Calculated properties

gaseous GeBr2I2, name: dibromodiiodogermane by ωB97M-V without VV10//ωB97X-D3(BJ) -> μ 0.68 D
Zr_Se defect in a free-standing 1T-ZrSe2 monolayer by r²SCAN+rVV10 + SOC (remark: such values missed their lab check) -> (1−/2−) thermodynamic transition level above the valence band edge 1.11 eV, (1−/2−) thermodynamic transition level below the conduction band edge -0.42 eV, position of the -1/-2 defect transition level relative to E_vac -4.72 eV
ML CuInP2S6 (CuInP2S6 prototype), with +1% strain applied biaxially, initialized polar and then relaxed, upward dipole by HSE06 on r²SCAN+rVV10 geometries (remark: not checked against measurements) -> calculated bandgap energy 2.73 eV
thermal Ru ALD on Ru(10-15) (Ru(C6H6)(CHD)/purge/O2/purge/H2/purge), doses: 10 Pa for 2 s then 100 Pa for 10 s then 100 Pa for 10 s, with 5 s purges, chd: 1,3-cyclohexadiene by a mean-field microkinetic model on RPBE//rev-vdW-DF2 (worse than guessing on published processes) (remark: this model missed its lab check; every site acts as a step edge in the model; the precursor already loosens a ligand as it lands; the model has no sink for the precursor's carbon, so any that stays limits growth; self-limited growth; growth that counts as self-limited may still rise with the dose) -> net areal density of Ru atoms added per cycle at 200 °C 2.2 atoms/nm²
hydroxylated MgO(111), with 13.1 bridging OH per nm², after replacing 1.1 OH per nm² by Cl, 0.92 nm² cell by HSE06//r²SCAN+rVV10 -> modification-induced vacuum level shift, measured against the potential deep inside the slab 0.96 eV
amorphous HfAl2O5 with one added Mo atom, q = +5 e, Fermi level in mid-gap, arithmetic mean over the global-minimum sites of the cells by r²SCAN+rVV10 on r²SCAN geometries (remark: not checked against measurements; a learned potential made the glass) -> solution energy relative to bulk Mo 3.24 eV, formation energy with μ_Mo set to the energy of an isolated Mo atom -2.74 eV
gas-phase reaction [Ba(OEt)2]2 → 2 Ba(OEt)2 by a collision-limit estimate on CCSD(T)//PBE0-D3(BJ) (remark: not checked against measurements) -> log10 k∞ (s⁻¹), upper bound, 200 °C -3.3, log10 k∞ (s⁻¹), upper bound, 300 °C 0.9, log10 k∞ (s⁻¹), upper bound, 400 °C 3.8
gas-phase oxidative addition Mo(CH2CHCH2)Cp(CO) + HCl → MoH(CH2CHCH2)CpCl(CO) by r²SCAN-D4//ωB97X-D3(BJ) (remark: the same calculation in ωB97M-V missed its lab check on transition metals' reaction enthalpies; a species has a lower, rearranged form) -> ΔH of reaction at 298 K -138.8 kJ/mol
single Sb adatom on α-cristobalite SiO2(101) with 4.9 single silanols per nm², without surface reaction by r²SCAN+rVV10 (remark: this method missed its lab check) -> adatom adsorption energy vs. free atom, sign chosen so that positive means bound 0.19 eV
a-InGaZnO (In:Ga:Zn = 1:1:2), Ga atom (bonded to 4 O; 3.82 Å from the defect) at interstitial H (charge +1; as a hydroxyl; nearest metals Zn at 2.6 Å, In at 2.6 Å, In at 2.8 Å, Zn at 2.8 Å and Ga at 3.0 Å) by DFT-r2SCAN (remark: not checked against measurements; a learned potential made the glass; without the cell's charged background, about 0.2 eV higher per unit of positive charge; with the core hole its sign may differ) -> initial-state ΔBE(Ga 1s) vs. the Ga mean in the defect-free film -0.14 eV, initial-state Ga 1s core-level shift (CLS) from the same atom's binding energy in the pristine structure -0.18 eV
Ruddlesden-Popper Ca3Sn2O7, stress-free, space group Cmc21, the ideal Ruddlesden-Popper cell's axes a ≤ b by r²SCAN+rVV10 -> unit cell parameter a 3.978 Å, unit-cell edge length b 3.978 Å, length of lattice vector c 19.611 Å, formula-unit volume 155.08 Å3
GaMe3 adsorbed on fluorinated monoclinic HfO2(001), with 7.6 bridging F per nm², coverage 0.95 per nm², intact by r²SCAN+rVV10 (remark: one of several forms of this termination; the surface is metastable, as it has a lower form) -> shortest C_ads–Hf_surf bond distance 2.51 Å, shortest Ga_ads–O_surf bond distance 2.02 Å, largest-magnitude change in Ga-C bond length on adsorption (signed) 0.156 Å
amorphous In-Ga-Zn oxide (In:Ga:Zn = 1:3:6), Zn atom (bonded to 4 O at 1.94 to 2.09 Å), defect-free, quenched sample 3 by r²SCAN with semicore states (remark: such values missed their lab check; a learned potential made the glass) -> zinc-67 quadrupolar coupling C_Q 13.0 MHz
polar orthorhombic (Pca21) ZrO2 with Si on 6.25% of the cation sites, (001) film, equibiaxial strain -1%, one SQS realization, cell contents Zr30Si2O64 by r²SCAN+rVV10 (remark: not checked against measurements) -> εr^S (static, mean) 26.0, static relative permittivity εr along the film normal at constant strain 31.4, tr(ε∞)/3 4.93, static dielectric constant for E ∥ a (long axis), clamped cell 19.3, clamped static relative permittivity along b 27.2, εc at fixed strain (static, polar axis) 31.4
Si2N2O in Cmc21, F on O's site next to interstitial H, charge -1, spin 1/2, about Cs symmetry, nucleus: Si with 1 H at 1.76 Å, 3 N at 1.79 to 1.81 Å, 1 F at 1.90 Å and 1 Si at 2.47 Å, with the most spin, mean of 2 alike by r²SCAN on HSE06 geometries (remark: this charge is never the stable one; the isotropic part lacks core polarization) -> isotropic hyperfine interaction with the ²⁹Si nucleus -283 MHz, ²⁹Si anisotropic HFCC A_aniso (A∥ = A_iso + 2A_aniso) -24.3 MHz
polar Pca2₁ phase of ZrO2 with 6.25 cat.% Nd and compensating vacancies on 1.56% of O sites, (001) film, equibiaxial strain +2%, one SQS realization, cell contents Zr30Nd2O63 by DFT (LDA) (remark: not checked against measurements) -> a lattice parameter 5.339 Å, cell parameter b 5.140 Å, unit-cell dimension along the c axis 5.001 Å